an isolated F⁰–Si⁰ atom pair (pair energy minus the sum of the isolated-atom energies, lowest state found) was studied in scalar-relativistic Hartree-Fock (remark: not checked against measurements), where its interaction energy (0.8 Å apart) equals 75.44 eV, its interaction energy (0.9 Å apart) equals 39.84 eV, its interaction energy (1 Å apart) equals 19.44 eV, its interaction energy (1.1 Å apart) equals 7.939 eV, its interaction energy (1.2 Å apart) equals 1.580 eV and its interaction energy (1.3 Å apart) equals -1.808 eV.

the aqueous conversion of [Fe(C3H2O4)(H2O)4] (octahedral, quintet, ligand bound by 2 carboxyl O) to [Fe(C3H2O4)(H2O)3] (trigonal bipyramidal, quintet, ligand bound by 2 carboxyl O) (balanced by liquid water; ligand, in any protonation state: malonate) was studied in ωB97M-V/SMD//B3LYP-D4 with no outer waters (remark: not checked against measurements), where its standard Gibbs energy change at 25 °C equals 8.9 kJ/mol.

Within HSE06 hybrid DFT, interstitial Zn in 3R-MoS2 [R3m] (remark: a lower state may be missing; a less sure level; this method missed its lab check) is found to have a transition level above valence band (+2/+1) of 0.64 eV, a transition level below conduction band (+2/+1) of 0.69 eV, a transition level above valence band (+1/0) of 0.97 eV and a transition level below conduction band (+1/0) of 0.37 eV.

the elementary step SiClF* → SiCl* + F* on the Si-terminated (011) surface of MnP-type RhSi (axes b < a < c) was studied in harmonic transition-state theory on rev-vdW-DF2 (remark: this method missed its lab check on barriers), where its log10 of the forward rate constant in s⁻¹ (200 °C) equals 8.0, its log10 of the forward rate constant in s⁻¹ (300 °C) equals 8.8, its log10 of the forward rate constant in s⁻¹ (400 °C) equals 9.4 and its log10 of the backward rate constant in s⁻¹ (300 °C, per site at unit coverages) equals 8.8.

[Zn(NH₃)₅]2+ in water (triangular bipyramid, multiplicity 1) was studied in B3LYP-D4/C-PCM with 12 explicit outer waters, where its mean bond length from Zn to ammonia equals 2.145 Å, its number of hydrogen bonds donated to the outer waters equals 4 and its number of hydrogen bonds accepted from the outer waters equals 0.00.

Si–N bond cleavage by F⁻ in the silicon nitride cluster model Si(NHSiH₃)₂(OH)-NHSiH₃ in aqueous solution (plus 3 explicit H2O, etchant conc. 1 M, proceeding associatively) was studied in PBE0-D3(BJ)/SMD//B3LYP-D4 (remark: this method missed its lab check; the change with temperature is unreliable; ωB97M-V's Si-N barriers are far below those from measured etch rates), where its log10 of the Eyring rate per bond in s⁻¹ (80 °C, 1 mol/L of etchant) equals 0.8.

a tetragonal P4mm PbTiO₃(001) slab between two VN(001) contacts held at the same potential (17 cation planes thick, ending in TiO2, rock-salt VN strained to fit the film, abrupt single-domain model) was studied in PBEsol on r2SCAN+rVV10 geometries (remark: the same calculation in HSE06 missed its lab check; the electrode is strained by up to 5.3%; sensitive to the k-mesh; carriers spilled into the film in r2SCAN+rVV10, so barriers and fields reflect a pinned band edge, not the interface), where its electron barrier (interface that the polarization points away from) equals 0.16 eV, its electron barrier (interface that the polarization points toward) equals -0.35 eV, its hole barrier (interface that the polarization points away from) equals 1.48 eV and its hole barrier (interface that the polarization points toward) equals 1.99 eV.

The complex formed by titanium at the silicon position and a silicon-on-carbon antisite defect in 4H-SiC [#186] (4H structure, charge state -1, defect slightly distorted from C_3v to Cs) was studied in PBEsol at r2SCAN's lattice, where its mean distance from Si to 3 Si neighbours (for the defect's Si) equals 2.186 Å.